Computed values

Calculations on AlNaSiO4 [I-4, no. 82] with r2SCAN yield an electronic part of the relative permittivity (ε_el) of 2.32, a wavenumber of the lowest optical phonon at the Γ point of 122 cm⁻¹, a maximum zone-center phonon frequency with LO-TO splitting of 1089 cm⁻¹ and an average polar-mode frequency ⟨ω⟩ of 182 cm⁻¹.

Calculations on Zn4Ag2PdYb2 [P1, no. 1] with r2SCAN yield a ρ of 9.64 g/cm^3, an E_compound − E_competing phases of 20 meV/atom, a cohesion energy of 2.59 eV/atom and a density of states at the Fermi level of 0.71 per eV per atom.

Calculations on MoO3 [Cc, no. 9] with r2SCAN yield a ρ of 4.40 g/cm^3, an E_compound − E_competing phases of 15 meV/atom and a cohesion energy of 5.59 eV/atom. Measurements on MoO3 (orthorhombic, Pnma) find a density of 4.71 g/cm³. Measurements on MoO3 (rhombic, Pnma) find a cohesive energy of 5.5367 eV per atom (0 K).

With r2SCAN, we obtain for V2Hg3O8 [P2_1/c, no. 14] a mean atomic volume of 17 A^3/atom.

With r2SCAN, of the electrons alone, at long wavelengths, we obtain for SbSeI [P3m1, no. 156] a birefringence Δn of 0.973 and an optical index n of 3.350.

Calculations on Ba5Zr3Ti2O15 [R-3m] with r2SCAN yield a net magnetic moment μ of 0.0 μB per atom.

Calculations on CsNbBr6 [F-43m] (temperature: 600, doping: 21) with a relaxation time of 10 fs in r2SCAN with spin-orbit coupling yield a doping-optimized n-type power factor at 600 K for a 10 fs scattering time of 25.9 μW/(cm K²) and a p-type power factor maximised over carrier concentration at 600 K for a 10 fs scattering time of 33.3 μW/(cm K²).

Calculations on Ca3CrN4 [P-421c] with HSE06 yield a calculated energy gap of 2.2 eV.